diamond cubic Si (space group Fd-3m), interstitial C, charge -1, spin 1/2, about Cs symmetry, nucleus: C with 3 Si at 1.76 to 1.81 Å, part of the defect, 1.76 Å from the atom with the most spin by HSE06 hybrid DFT => site spin magnetisation (Voronoi-cell integration) 0.014 electrons, s-orbital spin population in the atom's PAW sphere 0.001 electrons, spin-up minus spin-down p occupation in the atom's PAW sphere 0.005 electrons